First-principles data

Formula & experiment & Theory & Remark & Result \\
\hline
BP (110) deposited on SiC (110) [F$\bar{4}$3m] & - & r2SCAN+rVV10 with HSE06 band edges & - & valence offset (film less substrate) 1.56 eV \\
InGaN$_{2}$ (010) [wurtzite (10-10)] deposited on ZnO (10$\bar{1}$0) & - & r2SCAN+rVV10 with HSE06 band edges & - & valence offset (film less substrate) 1.02 eV; conduction offset (film less substrate) 0.09 eV \\
CuBS$_{2}$ (110) deposited on XeF$_{2}$ (110) & - & r2SCAN+rVV10 with HSE06 band edges & - & valence offset (film less substrate) 2.18 eV; conduction offset (film less substrate) 1.04 eV \\
CaGa$_{4}$O$_{7}$ (20$\bar{1}$) deposited on BaAgP (0001) & - & r2SCAN+rVV10 with HSE06 band edges & - & valence offset (film less substrate) -4.18 eV; conduction offset (film less substrate) -0.43 eV \\
Cs$_{2}$SnCl$_{6}$ (100) deposited on WO$_{3}$ (001) & - & r2SCAN+rVV10 with HSE06 band edges & - & valence offset (film less substrate) 1.12 eV; conduction offset (film less substrate) 3.37 eV \\
P-4m2 HgCdTe2(001) [zincblende (100)] on P-4m2 InGaSb2(001) [zincblende (100)], fit 2 & - & HSE06 hybrid DFT & not checked against measurements & valence offset (film less substrate) -0.40 eV; conduction offset (film less substrate) -0.06 eV \\
MoO$_{3}$ (100) deposited on cubic CdSe (110) & - & r2SCAN+rVV10 with HSE06 band edges & - & valence offset (film less substrate) -2.45 eV; conduction offset (film less substrate) -0.64 eV \\
I-42d CdSnP2(100) on I-42d MgGeAs2(100), fit 2 & - & r2SCAN+rVV10 with HSE06 band edges & not checked against measurements & valence offset (film less substrate) -0.05 eV; conduction offset (film less substrate) -0.36 eV \\
XeF$_{3}$ (010) deposited on orthorhombic BaTiO$_{3}$ (100) & - & r2SCAN+rVV10 with HSE06 band edges & - & valence offset (film less substrate) -1.37 eV; conduction offset (film less substrate) -0.65 eV \\
GdGaO$_{3}$ (001) deposited on Ba$_{3}$V$_{2}$O$_{8}$ (01$\bar{1}$2) & - & r2SCAN+rVV10 with HSE06 band edges & 4f levels left out & valence offset (film less substrate) 0.71 eV; conduction offset (film less substrate) 1.19 eV \\
CdZnTe$_{2}$ (001) [zincblende (100)] deposited on AlSb (100), fit 2 & - & r2SCAN+rVV10 with HSE06 band edges & not checked against measurements & valence offset (film less substrate) -0.06 eV; conduction offset (film less substrate) -0.09 eV \\
ZnSe (110) deposited on AlGaAs$_{2}$ (100) [zincblende (110)], fit 3 & - & r2SCAN+rVV10 with HSE06 band edges & this method missed its lab check & valence offset (film less substrate) -0.78 eV; conduction offset (film less substrate) -0.19 eV \\
Cu$_{3}$TaS$_{4}$ (110) deposited on Ge (110) & - & r2SCAN+rVV10 with HSE06 band edges & - & valence offset (film less substrate) -1.56 eV; conduction offset (film less substrate) 0.61 eV \\
AlN (11$\bar{2}$0) deposited on ScAl$_{3}$N$_{4}$ (010) [wurtzite (11-20)] & - & r2SCAN+rVV10 with HSE06 band edges & - & valence offset (film less substrate) -0.11 eV; conduction offset (film less substrate) 0.50 eV \\
TiO$_{2}$ (112) [I4$_{1}$/amd] deposited on SrTiO$_{3}$ (100) & the interface of SrTiO3 with TiO2 (anatase): valence band offset = 0.2 eV (TiO2's edge is the higher) & r2SCAN+rVV10 & this method missed its lab check & valence offset (film less substrate) -0.37 eV; conduction offset (film less substrate) -0.13 eV \\
Cu$_{2}$HgGeS$_{4}$ (001) deposited on NdOBr (001) & - & r2SCAN+rVV10 with HSE06 band edges & 4f levels left out & valence offset (film less substrate) 2.33 eV; conduction offset (film less substrate) -2.08 eV \\
AlAs (110) deposited on CuGaSe$_{2}$ (110) & - & r2SCAN+rVV10 with dielectric-dependent hybrid r2SCAN band edges & - & valence offset (film less substrate) -0.31 eV \\
Ga$_{2}$AsP (100) [zincblende (110)] deposited on AlGaAs$_{2}$ (112) [zincblende (110)], fit 2 & - & r2SCAN+rVV10 with HSE06 band edges & not checked against measurements & valence offset (film less substrate) 0.08 eV; conduction offset (film less substrate) 0.09 eV \\
AgAlS$_{2}$ (110) deposited on ZnGeP$_{2}$ (110) & - & r2SCAN+rVV10 with HSE06 band edges & not checked against measurements & valence offset (film less substrate) -1.21 eV; conduction offset (film less substrate) 0.11 eV \\
RbI (110) deposited on Ag$_{2}$O$_{3}$ (010) & - & r2SCAN+rVV10 with HSE06 band edges & - & valence offset (film less substrate) 0.32 eV; conduction offset (film less substrate) 3.23 eV \\
Li$_{3}$P (0001) deposited on CaF$_{2}$ (111) & - & r2SCAN+rVV10 with HSE06 band edges & - & valence offset (film less substrate) 6.03 eV; conduction offset (film less substrate) -2.17 eV \\
AgAlS$_{2}$ (110) deposited on BaTe$_{2}$ (101) & - & r2SCAN+rVV10 with HSE06 band edges & - & valence offset (film less substrate) -1.31 eV; conduction offset (film less substrate) 0.80 eV \\
AgI (110) deposited on AgInTe$_{2}$ (110) & - & HSE06 hybrid DFT & not checked against measurements & valence offset (film less substrate) -0.60 eV; conduction offset (film less substrate) 0.87 eV \\
MgGeO$_{3}$ (110) deposited on SiC (110) [F$\bar{4}$3m] & - & r2SCAN+rVV10 with HSE06 band edges & - & valence offset (film less substrate) -1.65 eV; conduction offset (film less substrate) 0.72 eV \\